DFT results

compound	system	functional	remark	result
a-SiO2 surface, OH coverage 4.1 nm⁻²	etch step (*O)2Si(OH)2 + HF(g) + NH3(g) → (*O)SiF(OH)2 + *OH + NH3(g) (HF breaking the Si-O back bond, with NH3 as the proton's relay), starting geometry around one Si atom: Si-O bonds of 1.60, 1.63, 1.64 and 1.64 Å, in a cell of 1.45 nm²	r2SCAN+rVV10	one patch of a glass that a learned potential made; one site of one small amorphous model; the saddle covers only a later part of the step; the surface is metastable, as it has a lower form	lower bound on the transition state's imaginary frequency 94 cm-1
β-Si3N4(10-10) slab capped with 4.5 NH2/nm² and 4.5 NH/nm²	etch step (*N)3Si(NH2) + HF(g) + HF(g) → (*N)2SiF(NH2) + *NH + HF(g) (HF breaking the Si-N back bond, with a second HF as the proton's relay), in-plane cell area of 1.32 nm²	r2SCAN+rVV10	the saddle covers only a later part of the step; so low a frequency is only rough	lower bound on the transition state's imaginary frequency 193 cm-1
clean GaP(110) slab	reaction Al(CH3)3(g) → Al(CH3)2* + CH3* (dissociative adsorption; Al(CH3)2 goes to the P atom and CH3 to the Ga atom) at two bonded surface atoms (bare Ga and bare P), simulation cell of area 1.25 nm²	r2SCAN+rVV10	so low a frequency is only rough	lower bound on the transition state's imaginary frequency 51 cm-1
amorphous InGaZnO4 (bare surface)	etch step COF2(g) → COF (on 1 Ga and 1 O) + F (on 2 Zn) (COF2 breaking its C-F bond), in-plane cell area of 1.16 nm²	r2SCAN+rVV10	one patch of a glass that a learned potential made; the saddle covers only a later part of the step; so low a frequency is only rough	lower bound on the transition state's imaginary frequency 62 cm-1
fluorinated monoclinic ZrO2(-111), with 18.0 F per nm²	etch step HF(g) → F (on 1 Zr) + H (on 1 O) (HF splitting its H-F bond, starting over Zr and O), 1.33 nm² cell	r2SCAN+rVV10	the surface is metastable, as it has a lower form; so low a frequency is only rough	lower bound on the transition state's imaginary frequency 60 cm-1
Si0.5Ge0.5(100)-(2×1), with one H on each dimer atom	etch step (*Ge)2(*GeH)Si(OH) + H2O(g) + H2O(g) → (*Ge)2Si(OH)2 + *GeH2 + H2O(g) (H2O breaking the Si-Ge dimer bond, with a second H2O as the proton's relay), at the Si that starts bonded to O at 1.66, Ge at 2.39, Ge at 2.39 and Ge at 2.46 Å, whose 2.46 Å bond breaks, 1.22 nm² cell	r2SCAN+rVV10	one random arrangement of the alloy; so low a frequency is only rough	lower bound on the transition state's imaginary frequency 123 cm-1
bare Ir(111)	reaction Cl* + AlMe2* → AlMe2Cl (ligand's removal by a reducing agent's fragment; following AlMe2Cl → AlMe2* + Cl*; the grafted Al is bonded to three Ir of the surface), 1.02 nm² cell	r2SCAN+rVV10	-	lower bound on the transition state's imaginary frequency 99 cm-1
hydrogen-passivated silicon (001) 2×1 surface at −3.0% strain parallel to the surface	reaction Si2H6(g) + H* → SiH3* + SiH4(g) (exchange with a surface group; the molecule's Si atom gives one of its own H atoms to the leaving group, and takes the surface's) at a surface Si atom, surface supercell of 2.22 nm²	r2SCAN+rVV10	-	lower bound on the transition state's imaginary frequency 57 cm-1
amorphous Al2O3 surface bearing 7.2 OH groups per nm²	reaction O-H* + MoCp2H2 → O-MoH(C5H5)2* + H2 (MoCp2H2 = bis(cyclopentadienyl)dihydridomolybdenum), supercell area of 1.11 nm²	r2SCAN+rVV10	one patch of a glass that a learned potential made; the slab has a lower form	lower bound on the transition state's imaginary frequency 1057 cm-1
Ge(100)-(2×1), with one H on each dimer atom	etch step (*Ge)2GeF2 + HF(g) + H2O(g) → (*Ge)GeF3 + *GeH + H2O(g) (HF breaking the Ge-Ge back bond, with H2O as the proton's relay; once the site has reacted with 1 HF), 1.28 nm² cell	r2SCAN+rVV10	so low a frequency is only rough	lower bound on the transition state's imaginary frequency 67 cm-1
bare Ru(0001)	reaction C5H7O2* + NH3 → Hacac + NH2* at a full inhibitor layer of acetylacetone (enol) (bound by Hacac → C5H7O2* + ½ H2; 2.5 per nm²), 1.57 nm² cell	r2SCAN+rVV10	-	lower bound on the transition state's imaginary frequency 880 cm-1; zero-point correction to the transition-state energy (relative to the separated reactants) -0.03 eV
Cu2O(100) surface bearing 5.6 bridging OH groups per nm², representing the native oxide of copper	reaction Ru(PhEt)(Et-chd) → Ru(PhEt)* + Et-chd (Ru(PhEt)(Et-chd) = (1-ethyl-1,4-cyclohexadiene)(ethylbenzene)ruthenium), supercell area of 1.43 nm²	r2SCAN+rVV10	-	lower bound on the transition state's imaginary frequency 28 cm-1
amorphous Si2N2O surface with 1.7 NH2/nm², 3.4 OH/nm² and 3.4 NH/nm²	etch step (*NH)2(*O)Si(OH) + HF(g) → (*NH)2SiF(OH) + *OH (HF breaking the Si-O back bond, with a neighbouring group of the surface as the proton's relay), Si site with initial bond lengths Si-O 1.62, 1.66 Å and Si-N 1.70, 1.73 Å, breaking the 1.66 Å bond, 1.18 nm² cell	r2SCAN+rVV10	one patch of a glass that a learned potential made; one site of one small amorphous model; the saddle covers only a later part of the step; the surface is metastable, as it has a lower form	lower bound on the transition state's imaginary frequency 1556 cm-1
hydroxylated monoclinic HfO2(-111), with 2.3 terminal OH, 2.3 bridging OH and 2.3 H2O per nm²	etch step *Hf + *OH + HF(g) + NH3(g) → *Hf-F + H2O(g) + NH3(g) (HF turning OH into H2O, with NH3 as the proton's relay), 1.31 nm² cell	r2SCAN+rVV10	the saddle covers only a later part of the step	lower bound on the transition state's imaginary frequency 298 cm-1
clean (10-10) face of ZnO in the wurtzite structure	etch step PF3(g) → F (on 2 Zn) + PF2 (on 1 O and 1 Zn) (PF3 breaking its P-F bond), in-plane cell area of 1.34 nm²	r2SCAN+rVV10	the saddle covers only a later part of the step; so low a frequency is only rough	lower bound on the transition state's imaginary frequency 73 cm-1
adsorbate-free GaP(110)	reaction Bi (adatom) + P (top layer) → Bi (top layer) + P (adatom) (an adatom's exchange into the top layer), surface supercell of 1.25 nm²	r2SCAN+rVV10	-	lower bound on the transition state's imaginary frequency 102 cm-1
clean (101) surface of TiO2 (anatase, I4_1/amd)	etch step Br2(g) → Br (on 1 O) + Br (on 1 Ti) (Br2 breaking its Br-Br bond), in-plane cell area of 1.16 nm²	r2SCAN+rVV10	so low a frequency is only rough	lower bound on the transition state's imaginary frequency 79 cm-1